orthorhombic La2NiO4 in Fmmm, orthorhombic by r²SCAN -> longest distance from La to its first shell of neighbours 2.786 Å
LaCuSTe in P21/c, +1.5% biaxial strain in the (010) plane by r²SCAN -> longest distance from La to its first shell of neighbours 3.711 Å, strain normal to the (010) plane -0.946 %
tetragonal LiLaIn6 in P4/mmm, tetragonal, uniaxial strain ∥ [110]: +2% by GGA-PBEsol -> longest distance from La to its first shell of neighbours 3.352 Å
monoclinic LaBi3O8 in Cm, monoclinic, +1.5% equibiaxial strain in (100) by r²SCAN -> longest distance from La to its first shell of neighbours 2.634 Å, strain normal to the (100) plane -1.052 %
orthorhombic La2PdNiGa4 in Amm2, orthorhombic, uniaxial strain ∥ [010]: -1% by GGA-PBEsol -> longest distance from La to its first shell of neighbours 3.422 Å, mean transverse strain 0.270 %
orthorhombic La4Mn3FeSi4 in Pmm2, orthorhombic, +1.5% equibiaxial strain in (001) by GGA-PBEsol -> longest distance from La to its first shell of neighbours 3.318 Å, strain normal to the (001) plane -2.433 %
La2Se2HI in Pmm2 by GGA-PBEsol -> longest distance from La to its first shell of neighbours 2.401 Å
orthorhombic LaTiSi2 in Pmn21, orthorhombic, -0.5% equibiaxial strain in (001) by GGA-PBE -> longest distance from La to its first shell of neighbours 3.166 Å, strain normal to the (001) plane 0.299 %
monoclinic La3Al3N2O6 in Cm, monoclinic, uniaxial strain ∥ [010]: +3% by GGA-PBEsol -> longest distance from La to its first shell of neighbours 2.652 Å, mean transverse strain -0.866 %
orthorhombic LaYAl2O6 in Imm2, orthorhombic by GGA-PBEsol -> longest distance from La to its first shell of neighbours 2.978 Å
orthorhombic LaAlRu in Imma, orthorhombic by GGA-PBE -> longest distance from La to its first shell of neighbours 2.809 Å
orthorhombic lanthanum dititanate in Cmc21, orthorhombic by GGA-PBE -> longest distance from La to its first shell of neighbours 2.954 Å
orthorhombic lanthanum lutetium oxide (LaLuO3) in Pnma, orthorhombic, +0.8% equibiaxial strain in (010) by GGA-PBEsol -> longest distance from La to its first shell of neighbours 3.004 Å, strain normal to the (010) plane -0.721 %
orthorhombic KLaSi4 in Pmmm, orthorhombic, +1% equibiaxial strain in (100) by GGA-PBE -> longest distance from La to its first shell of neighbours 3.404 Å, strain normal to the (100) plane -0.516 %
orthorhombic La2YScO6 in Amm2, orthorhombic, at a pressure of 10 GPa by GGA-PBEsol -> longest distance from La to its first shell of neighbours 2.560 Å, change in volume -6.201 %
Ba2LaCu3O7 in Pmmm, +1% biaxial strain in the (001) plane by r²SCAN -> longest distance from La to its first shell of neighbours 2.526 Å, strain normal to the (001) plane -0.802 %